DFT results

With DFT (PBE), we obtain for rock-salt burnt lime (+1.2% equibiaxial strain in (001)) a directional harmonic mean hole mass ⟨1/m_h*⟩⁻¹ of 0.870 m0, a strain energy of 2.582 meV/atom and a mean in-plane stress (negative in compression) of 2.497 GPa.